According to r2SCAN+rVV10, a surface Ru atom (bonded to 6 Al and 4 Ru, and to Cl of the adsorbate; 0.1 Å above the adsorbate-free surface's top heavy atom; one of 3 alike) beside intact adsorbed MoOCl4 on clean RuAl(110) surface (θ = 1.00 nm⁻²) (remark: at best metastable, as a reacted form is lower) has a minimum bond distance r_min(Ru–Al) of 2.53 Å, a d_max(Ru–Al) of 2.66 Å, a shortest Ru–Ru bond length of 2.91 Å, a longest Ru–Ru bond of 3.06 Å and a Ru–Cl(ads) bond length of 2.43 Å.